Calculated properties

compound; symmetry; system; method; remark; result
tetragonal LaNiCuSi2; P4/nmm; -; PBEsol+DMFT; -; "largest local d moment surviving at long times in the paramagnet 0.049 μB; max. instantaneous d moment 0.992 μB; mass enhancement m*/m 1.062"
rhombohedral Mn2AuC; R-3m; -; PBEsol+DMFT; -; "largest local d moment surviving at long times in the paramagnet 2.462 μB; max. instantaneous d moment 2.929 μB"
cubic MnCoPtGa; F-43m; (1 1 0) slab, 4.2 Å slab; PBEsol+DMFT; -; "largest local d moment surviving at long times in the paramagnet 3.958 μB; max. instantaneous d moment 4.048 μB"
trigonal MoP (molybdenum phosphide); P3m1; -; PBEsol+DMFT; -; "largest local d moment surviving at long times in the paramagnet 0.081 μB; max. instantaneous d moment 1.720 μB"
cubic TaRuNi4; F-43m; rhodium at the ruthenium position, sublattice concentration 1/4; PBEsol+DMFT; -; "largest local d moment surviving at long times in the paramagnet 0.271 μB; max. instantaneous d moment 1.537 μB"
monoclinic CaFeSbO5; C2/c; manganese at the iron position, sublattice concentration 1/4; PBEsol+DMFT; -; "largest local d moment surviving at long times in the paramagnet 4.671 μB; max. instantaneous d moment 4.702 μB"
YMnGe; -; (001) slab, ~14 Å thick, indexed on the ordered crystal's axes, outermost Y replaced by Mg; PBEsol+DMFT; -; "largest local d moment surviving at long times in the paramagnet 2.480 μB; max. instantaneous d moment 2.940 μB"
half-Heusler TiPtGe; F-43m; nickel at the titanium position, sublattice concentration 1/8; PBEsol+DMFT; -; "largest local d moment surviving at long times in the paramagnet 0.403 μB; max. instantaneous d moment 1.579 μB"
FeSn2; I4/mcm; -; PBEsol+DMFT; not the ground state; "largest local d moment surviving at long times in the paramagnet 1.188 μB; max. instantaneous d moment 2.009 μB"
orthorhombic MnAl2; Fddd; -; PBEsol+DMFT; -; "largest local d moment surviving at long times in the paramagnet 1.110 μB; max. instantaneous d moment 2.206 μB; mass enhancement m*/m 2.214"
tetragonal Cu4MnTe4; I-42m; (0 0 1) slab, 5.9 Å slab; PBEsol+DMFT; -; "largest local d moment surviving at long times in the paramagnet 3.822 μB; max. instantaneous d moment 3.938 μB"
NbIr; P4/mmm; Al substituting for Nb, 25% Al; PBEsol+DMFT; -; "largest local d moment surviving at long times in the paramagnet 0.105 μB; max. instantaneous d moment 1.711 μB"